Calculated properties

Au8Pd2Y, (100) film, around 7 Å in thickness, indices relative to the ordered structure's axes
functional: HISS
work function: 4.8 eV